PW91 gives IrRhAl₂ [P4/mmm] (remark: doubtful: it includes the strain energy of another functional's geometry) an energy of mixing from IrAl and RhAl in the Pm-3m structure of -4.011 meV/atom.